DFT results

Task: estimate the r2SCAN+rVV10 result for CoAl(110) on LiYF4(112) (scheelite structure).
Answer: vertical distance across the interface 1.92 angstrom

Q: What does r2SCAN+rVV10 with HSE06 band edges give for the BaF$_2$(110)/Ag(001) interface?
A: The φ$_{Bn}$ is 4.04 eV.